DFT results

crystal; symmetry; functional; E_f [eV per atom]
KAg3TeSe; C2/m; r²SCAN+rVV10; -0.45